DFT results

Task: estimate the PBEsol+SOC result for M-type GdTaO4 (space group No. 15).
Answer: highest spin magnetic moment among all atomic sites 6.743 Bohr magnetons and largest single-atom μ_orb (magnitude) 0.015 Bohr magnetons

Task: estimate the r²SCAN result for a Tc dopant on a Mn site in monoclinic Rb2NaMnO4 (space group No. 11) (1 in 4).
Answer: highest spin magnetic moment among all atomic sites 1.555 Bohr magnetons

Task: estimate the WC result for the (110) surface plane of tetragonal VGeO4 (space group No. 109) (8.9 Å film).
Answer: highest spin magnetic moment among all atomic sites 1.123 Bohr magnetons

Q: What does r²SCAN give for the (001) surface of sanguite (KCuCl3) (space group P21/c) (8.6 Å film) (remark: not the ground state)?
A: The highest spin magnetic moment among all atomic sites is 0.546 Bohr magnetons.

Q: What does vdW-DF2 give for zircon GdVO4?
A: The highest spin magnetic moment among all atomic sites is 6.762 Bohr magnetons.

Q: What does r²SCAN give for monoclinic Mn2CoS3O3 (space group No. 8)?
A: The highest spin magnetic moment among all atomic sites is 2.741 Bohr magnetons.

Q: What does r²SCAN give for Cr substituting for Si in Mg2SiO4 (space group Cmc21) (1 in 6) (remark: doubtful: two programs disagree under PBEsol)?
A: The highest spin magnetic moment among all atomic sites is 1.781 Bohr magnetons.

Q: What does LDA give for a 2D form of monoclinic ZnMoF6 (space group No. 12) (2 layers)?
A: The highest spin magnetic moment among all atomic sites is 1.625 Bohr magnetons.